Calculated properties

TlFeO(CO3) [No. 14]; r²SCAN+U; largest local moment: 3.82 μ_B; magnetic energy difference ΔE = E_other − EFM (lowest-energy other order): -193 meV per magnetic atom
RuVO5 [No. 14]; r²SCAN+rVV10; largest local moment: 1.06 μ_B; volume magnetization μ0M: 0.00 T; magnetic energy difference ΔE = E_other − EFM (lowest-energy other order): -187 meV per magnetic atom
ferric oxide [No. 12]; r²SCAN+U; largest local moment: 3.96 μ_B; volume magnetization μ0M: 0.53 T; magnetic energy difference ΔE = E_other − EFM (lowest-energy other order): -271 meV per magnetic atom [expt.: Fe2O3 (maghemite): saturation magnetisation 0.535 T; Fe2O3 (α, corundum, R-3c): ordered moment 5 μB (for Fe)]
Ca3Sc [No. 149]; r²SCAN; largest local moment: 0.63 μ_B; volume magnetization μ0M: 0.00 T; magnitude of the spin polarisation of the Fermi-level density of states: 0.00 %; magnetic energy difference ΔE = E_other − EFM (lowest-energy other order): -44 meV per magnetic atom
FeIn2Al2O6N [No. 186]; r²SCAN+U; largest local moment: 3.65 μ_B; volume magnetization μ0M: 0.00 T; magnetic energy difference ΔE = E_other − EFM (lowest-energy other order): -400 meV per magnetic atom
Mn2HgCd [No. 139]; r²SCAN; largest local moment: 4.20 μ_B; volume magnetization μ0M: 0.00 T; magnitude of the spin polarisation of the Fermi-level density of states: 0.00 %; magnetic energy difference ΔE = E_other − EFM (lowest-energy other order): -24 meV per magnetic atom
CuGe2O5 [No. 10]; r²SCAN; largest local moment: 0.61 μ_B; volume magnetization μ0M: 0.00 T; magnetic energy difference ΔE = E_other − EFM (lowest-energy other order): -41.9 meV per magnetic atom
(H3O)Fe(AsF6)2F [No. 62]; r²SCAN+U+rVV10; largest local moment: 3.36 μ_B; volume magnetization μ0M: 0.00 T; magnetic energy difference ΔE = E_other − EFM (lowest-energy other order): -20 meV per magnetic atom
Bi5Fe3O12 [P1]; r²SCAN+rVV10; largest local moment: 3.67 μ_B; volume magnetization μ0M: 0.00 T; magnetic energy difference ΔE = E_other − EFM (lowest-energy other order): -180.9 meV per magnetic atom
Ni2IrO5 [No. 2]; HSE; largest local moment: 1.63 μ_B; volume magnetization μ0M: 0.14 T
FePd2Au [No. 123]; r²SCAN; largest local moment: 3.43 μ_B; volume magnetization μ0M: 0.75 T; magnitude of the spin polarisation of the Fermi-level density of states: 40 %; magnetic energy difference ΔE = E_other − EFM (lowest-energy other order): 13 meV per magnetic atom
Li2V3O5 [No. 84]; r²SCAN+U; largest local moment: 1.78 μ_B; volume magnetization μ0M: 0.00 T; magnetic energy difference ΔE = E_other − EFM (lowest-energy other order): -184 meV per magnetic atom